* double perovskite MgLa2ZrO6 (010), t_film = 8.6 Å: HISS+SOC calculated energy gap 5.29 eV
* Rh2NiZn3 (space group P-3m1), (10-10) surface, 7.2 Å film: PBEsol electronic density of states near the Fermi level (within about 0.2 eV) 0.889 states/eV per atom